DFT results

formula & space group & case & method & remark & result \\
\hline
Al(CH₃)Br* → Al(CH₃)* + Br* on Al/Sc-terminated Al₃Sc(111) & - & - & harmonic transition-state theory on r2SCAN+rVV10//rev-vdW-DF2 & the same calculation in rev-vdW-DF2 missed its lab check on barriers & log10 of the forward rate constant in s⁻¹ (200 °C) 10.6; log10 of the forward rate constant in s⁻¹ (300 °C) 11.0; log10 of the forward rate constant in s⁻¹ (400 °C) 11.2; log10 of the backward rate constant in s⁻¹ (300 °C, per site at unit coverages) 9.8 \\
the reaction cymene* → cyclo[C(C(CH3)2)CHCHC(CH3)CHCH]* + H* on Ru(10-11) & - & cymene: p-cymene & rev-vdW-DF2 & this method missed its lab check & activation barrier from the adsorbed reactant 0.11 eV; energy of the transition state relative to the gas-phase reactant -2.87 eV \\
4H-silicon carbide & - & substitutional Nb impurity at the C site, on the 2a site with 4 Si neighbours at a mean 1.89 Å & r2SCAN with HSE06 band edges & less sure for a partly filled d or f shell; the host's gap may be too narrow & transition level above valence band (+2/+1) 1.42 eV; transition level below conduction band (+2/+1) 1.72 eV \\
fluorinated β-Ga2O3(010), with 11.6 F per nm² & - & ligand transfer F* + TiCl4 → Cl* + TiFCl3, which hands Cl to a top Ga atom (originally bonded to 3 F and 2 O), 1.37 nm² cell & ωB97M-V//r2SCAN+rVV10 & r2SCAN+rVV10 missed its lab check on barriers; a higher saddle may lie on the way; a lower path may exist; the saddle may be that of another motion; the surface is metastable, as it has a lower form & activation barrier (from the adsorbed state) 0.54 eV; transition-state energy (relative to the separated reactants) -0.90 eV; reverse barrier (from the adsorbed products) 0.99 eV; overall barrier (largest rise from any state to a later one, desorption included) 1.27 eV \\
amorphous ternary oxide containing indium and zinc in a mole ratio of 1 to 3 & - & In atom (bonded to 6 O at 2.07 to 2.25 Å), defect-free, quenched sample 1 & HSE06 on r2SCAN geometries & such values missed their lab check, which had only other elements; a learned potential made the glass & quadrupole coupling C_Q of ¹¹⁵In -223 MHz \\
gas-phase dissociative electron attachment e⁻ + MoCpH2 → MoCpH + H⁻ & - & - & PBE0-D3(BJ)//ωB97X-D3(BJ) & not checked against measurements; a ground state's spin is unsure & thermochemical threshold energy at 0 K 2.13 eV \\
gas-phase reaction ZnF → Zn + F & - & - & PBE0-D3(BJ) & - & bond dissociation enthalpy at 298 K 285.9 kJ/mol; reaction entropy at 298 K and 1 bar 87 J/(mol K) \\
Sr_Pb substitutional defect at the 180° DW on (100) in tetragonal PbTiO₃ & - & with a and b clamped to SrTiO3, charge 0, defect at (0, 0, 0) of the non-polar parent's cell, one defect per 65 Å² of wall & PBEsol on r2SCAN+rVV10 geometries & not checked against measurements & binding energy to the wall (positive if they attract) 0.101 eV; size of its energy difference between the two domains 0.001 eV \\
gaseous GeCl4(NHMe2) & - & name: tetrachloro(dimethylamine)germanium & ωB97X-D3(BJ) & - & zero-point energy 2.801 eV \\
gaseous RuCl(OH)⁺ & - & quartet, cation of: chloro(hydroxo)ruthenium & PBE0-D3(BJ)//ωB97X-D3(BJ) & the doublet is spin-contaminated, so the true gap may differ much & electronic energy of the doublet relative to the quartet 0.48 eV \\
amorphous organosilicate dielectric (SiCOH) containing one -CH3 group per silicon atom (simulated as Si₂₂C₂₂O₃₃H₆₆) & - & reaction Si-O + H2O → Si-OH + H-O of one molecule with one Si-O bond, at one 1.63 Å bond picked as typical, with the attacked Si bonded to 3 O and 1 C, and the leaving O to 2 Si at an angle of 130° to the bond & rev-vdW-DF2 on r2SCAN+rVV10 geometries & the same calculation in r2SCAN+rVV10 missed its lab check on reaction energies; the glass is a bond-switching model & reaction energy (from the free gas and the empty glass, negative if favourable) 0.13 eV \\
anatase titanium dioxide & - & Li in an interstitial position & r2SCAN with HSE06 band edges & a lower state may be missing & highest stable charge 1 e; lowest stable charge 0.00 e \\
methylated a-SiO₂ slab modeling SiOCH, bearing 2.8 Si-CH₃ groups and 1.4 OH groups per nm² & - & reaction O-H* + MoCp2H2 → O-MoH(C5H5)2* + H2 (MoCp2H2 = bis(cyclopentadienyl)dihydridomolybdenum), 1.45 nm² cell & HSE06-D3(BJ)//r2SCAN+rVV10 & r2SCAN+rVV10 missed its lab check on barriers; one patch of a glass that a learned potential made; the slab may have a lower form & activation barrier (from the adsorbed state) 2.12 eV; transition-state energy (relative to the separated reactants) 1.11 eV \\
w-GaN:Sb with Sb at 16.7% of cation sites & - & stress-free, one quasi-random Ga40Sb8N48 cell, single domain & r²SCAN & the same calculation in r2SCAN+rVV10 missed its lab check; the gap is narrow, which makes responses unsure & piezoelectric constant d33 0.5 pm/V; piezoelectric constant d31 -0.1 pm/V; piezoelectric constant d15 -3.2 pm/V; piezoelectric constant d33,f of a clamped film (along c) 0.41 pm/V \\
wurtzite GaN with Sc on 33.3% of the cation sites, with the dopants filling adjacent basal planes in turn & - & stress-free, Ga32Sc16N48 cell & r²SCAN & the same calculation in r2SCAN+rVV10 missed its lab check & optical permittivity perpendicular to c 5.83; optical permittivity along c 5.80 \\
amorphous ternary oxide containing indium and gallium in a mole ratio of 3 to 1 & - & O atom (bonded to 2 In and 2 Ga; 3.54 Å from the defect) at an O vacancy holding one H (charge -1; as H on metal; the missing O was bonded to 3 In and 1 Ga; nearest metals In at 2.1 Å, Ga at 2.2 Å, In at 2.5 Å, In at 2.7 Å and In at 3.7 Å) & r²SCAN & such values missed their lab check; a learned potential made the glass; it may ionize in a larger cell; metals trap two of the electrons, and in HSE06 such forms are almost never as stable as charge +1; the sign means little, as η is near 1 & quadrupole coupling C_Q of ¹⁷O -1.68 MHz; field-gradient asymmetry η 0.98 \\
isolated neutral C–Hf atom pair & - & lowest electronic state found, classical scattering by the repulsive part of the potential, by centre-of-mass energy & scalar-relativistic ωB97M-V & not checked against measurements & momentum-transfer cross section (at 100 eV) 2.56 Å²; momentum-transfer cross section (at 300 eV) 1.56 Å²; momentum-transfer cross section (at 1000 eV) 0.775 Å²; momentum-transfer cross section (at 3000 eV) 0.362 Å² \\
missing O atom with H added, near the boundary of amorphous HfO₂ on amorphous InGaZnO₄ & - & 0.0 Å into the amorphous HfO2 from interface 1 & HSE & one site in one model; shallow levels aren't counted; the passivant doesn't stay bonded at the defect; includes a wider rearrangement of the stack; its depth differs with its charge & stable charge across the gap of amorphous InGaZnO4 3 e \\
tungsten & #229 & in tension along [111], other stresses relaxed & r²SCAN & - & strain energy (at 30% tensile strain) 816.0 meV/atom \\
NMe3 adsorbed on bare RuAl(110) & - & coverage 1.00 per nm², intact & rev-vdW-DF2 & - & shortest bond from adsorbate N to surface Ru 2.35 Å \\
GaCuZr & #194 & r2SCAN structure & GGA-PBEsol & the lattice has imaginary phonons at 295 K in one or more functionals & mean Fermi velocity 4.02 ×10⁵ m/s \\
NH₂/NH-terminated β-Si₃N₄(0001) (6.0 NH₂ nm⁻², 6.0 NH nm⁻²) & - & band of the symmetric Si-H stretch of SiH2 bonded to I and N (one mode per cell) at the reacting site after the step N-H* + SiH2I2 → N-SiH2I* + HI, 1.5 nm² cell & GGA-PBEsol & not checked against measurements; the product may have lower forms; rough, from few k-points & infrared intensity (per cell, summed over both in-plane directions) 73 km/mol \\
InGaZnO₄ in a low-density amorphous state at 5.53 g/cm³ & - & In atom (bonded to 4 O and 1 H; to 5 O without the defect; 2.45 Å from the defect) at an O vacancy holding two H (charge 0; as two H on metals; the missing O was bonded to 4 In; nearest metals In at 2.1 Å, In at 2.3 Å, In at 2.3 Å, In at 2.5 Å and Zn at 3.5 Å) & HSE06 on r2SCAN geometries & such values missed their lab check, which had only other elements; a learned potential made the glass; the structure isn't a minimum in HSE06; the sign means little, as η is near 1 & quadrupole coupling C_Q of ¹¹⁵In -225 MHz \\
the reaction CH3* + O* → CH2* + OH* on Mo(321) & - & - & harmonic transition-state theory on r2SCAN+rVV10//rev-vdW-DF2 & the same calculation in rev-vdW-DF2 missed its lab check on barriers & log10 of the forward rate constant in s⁻¹ (200 °C, per site at unit coverages) -2.1; log10 of the forward rate constant in s⁻¹ (300 °C, per site at unit coverages) 0.5; log10 of the forward rate constant in s⁻¹ (400 °C, per site at unit coverages) 2.3; log10 of the backward rate constant in s⁻¹ (300 °C, per site at unit coverages) 6.2 \\